rhombohedral Gd₃O₆Y (space group R-3) by Boltzmann equation in r2SCAN (remark: without scattering by spins) => ratio of κL in the most conductive direction to that in the least conductive at room temperature (Boltzmann transport, r²SCAN) 1.10, worst-direction phonon thermal conductivity kph at room temperature (Boltzmann transport, r2SCAN) 9.52 W/m-K, lattice thermal conductivity (κxx + κyy + κzz)/3 at room temperature in r2SCAN 10.13 W/m-K